Simulation summary

With GGA-PBE, we obtain for the Si–CH2–Si dimer with HO on the left and OH on the right at −1% applied strain a strain plus steric repulsion energy of 0.11 eV per dimer and an ionization energy of 4.25 eV. With r²SCAN, we obtain for monoclinic Cs6AcSc(AsO4)4 (C2/m) an enthalpy of formation of -2.17 eV atom⁻¹.